Calculated properties

AgSn [No. 65]
functional: MS1
remark: doubtful
extinction coefficient k at 589 nm: 4.607